First-principles data

Crystal & Space group & Theory & Result \\
\hline
GeNdTi & #129 & DFT (r2SCAN) & V$_{zz}$(Ti) -0.34 ×10²¹ V/m²; EFG asymmetry (Ti) 0.00; Ti quadrupolar coupling constant C$_{Q}$ (absolute value) 2.05 MHz; position of the highest-frequency peak in the titanium NQR spectrum 0.440 MHz; V$_{zz}$(Ge) 2.30 ×10²¹ V/m²; EFG asymmetry (Ge) 0.00 \\
Cu$_{2}$F$_{8}$TlZr & #12 & r²SCAN+U & V$_{zz}$(Tl) -11.9 ×10²¹ V/m²; EFG asymmetry (Tl) 0.01; V$_{zz}$(Cu) 9.68 ×10²¹ V/m²; EFG asymmetry (Cu) 0.39; Cu quadrupolar coupling constant C$_{Q}$ (absolute value) 51.5 MHz; position of the highest-frequency peak in the copper NQR spectrum 26.4 MHz \\
NaO$_{6}$RhSr$_{3}$ & #167 & DFT (r2SCAN) & V$_{zz}$(Na) -1.61 ×10²¹ V/m²; EFG asymmetry (Na) 0.16; Na quadrupolar coupling constant C$_{Q}$ (absolute value) 4.05 MHz; position of the highest-frequency peak in the sodium NQR spectrum 2.03 MHz; V$_{zz}$(Sr) -6.71 ×10²¹ V/m²; EFG asymmetry (Sr) 0.39 \\
AsBeNa & #194 & DFT (r2SCAN) & V$_{zz}$(Na) -0.38 ×10²¹ V/m²; EFG asymmetry (Na) 0.00; Na quadrupolar coupling constant C$_{Q}$ (absolute value) 0.952 MHz; position of the highest-frequency peak in the sodium NQR spectrum 0.476 MHz; V$_{zz}$(Be) 0.94 ×10²¹ V/m²; EFG asymmetry (Be) 0.00 \\